First-principles data

[r²SCAN] GdNiIn2 [Cmcm]: saturation magnetization = 1.03 T, degree of spin polarisation at the Fermi energy = -31 %